First-principles data

Q: What does r²SCAN+rVV10 give for the etch step (*O)2TiF2 + H2O(g) → (*O)TiF2(OH) + *OH (H2O breaking the Ti-O back bond; once the site has reacted with 1 HF; Ti in place of the reacting Si atom; the site also has a dative bond to *OH) on α-cristobalite SiO<sub>2</sub> cut along the (101) plane and hydroxylated to 4.9 Q³ Si–OH groups per nm² (computational cell spanning 1.63 nm² in the surface plane) (remark: charges from the smooth valence density)?
A: The net Bader charge on the atoms originating from the gas, with the products adsorbed is 0.18 e.

Task: estimate the r²SCAN+rVV10 result for the etch step PF3(g) → F (on 1 In and 1 Zn) + PF2 (on 1 O) (PF3 breaking its P-F bond) on unpassivated surface of amorphous InGaZnO<sub>4</sub> (computational cell spanning 1.16 nm² in the surface plane) (remark: one patch of a glass that a learned potential made; charges from the smooth valence density).
Answer: net Bader charge on the atoms originating from the gas at the transition state -0.12 e and net Bader charge on the atoms originating from the gas, with the products adsorbed -0.01 e

Task: estimate the r²SCAN+rVV10 result for the etch step (*C)2SiF2 + HF(g) → (*C)SiF3 + *CH (HF breaking the Si-C back bond; once the site has reacted with 1 HF) on H/4H-SiC(0001) at a coverage of one H on every surface Si site (computational cell spanning 0.98 nm² in the surface plane) (remark: on the hexagonally stacked one of this polytype's two terraces; charges from the smooth valence density).
Answer: net Bader charge on the atoms originating from the gas at the transition state -0.25 e

Q: What does r²SCAN+rVV10 give for the etch step HF(g) → F (on 1 In) + H (on 1 O) (HF splitting its H-F bond, starting over In and O) on fluorinated bixbyite In<sub>2</sub>O<sub>3</sub>(111) surface with 3.4 bridging F/nm² (computational cell spanning 1.78 nm² in the surface plane) (remark: charges from the smooth valence density)?
A: The net Bader charge on the atoms originating from the gas, with the products adsorbed is -0.06 e.

Q: What does r²SCAN+rVV10 give for the etch step CHF3(g) → CF2 (near the surface, with no covalent bond to it) + F (on 1 Al) + H (on 1 N) (CHF3 breaking its C-F bond) on adsorbate-free AlN(10-10) (computational cell spanning 0.93 nm² in the surface plane) (remark: charges from the smooth valence density)?
A: The net Bader charge on the atoms originating from the gas at the transition state is -0.19 e and the net Bader charge on the atoms originating from the gas, with the products adsorbed is -0.41 e.

Task: estimate the r²SCAN+rVV10 result for the etch step (*N)2(*NH)Si(OH) + H2O(g) → (*N)2Si(OH)2···*NH2 (H2O adding across the Si-N back bond (to *NH)) on β-Si3N4(0001) with 6.0 NH2 and 6.0 NH per nm² (1.50 nm² cell) (remark: charges from the smooth valence density).
Answer: net Bader charge on the atoms originating from the gas at the transition state -0.20 e and net Bader charge on the atoms originating from the gas, with the products adsorbed -0.34 e

Task: estimate the r²SCAN+rVV10 result for the etch step PF3(g) → F (on 1 Zr) + PF2 (on 1 O and 2 Zr) (PF3 breaking its P-F bond) on bare (-111) surface of monoclinic ZrO<sub>2</sub> (computational cell spanning 1.33 nm² in the surface plane) (remark: the saddle covers only a later part of the step; charges from the smooth valence density).
Answer: net Bader charge on the atoms originating from the gas at the transition state -0.06 e

Q: What does r²SCAN+rVV10 give for the etch step *AlF3 + HCl(g) → *AlF3-Cl + H (on 1 O) (HCl splitting its H-Cl bond) on fluorinated α-Al2O3(1-102), with 8.2 terminal F and 8.2 bridging F per nm² (computational cell spanning 1.22 nm² in the surface plane) (remark: the saddle covers only a later part of the step; the surface is metastable, as it has a lower form; charges from the smooth valence density)?
A: The net Bader charge on the atoms originating from the gas at the transition state is -0.04 e.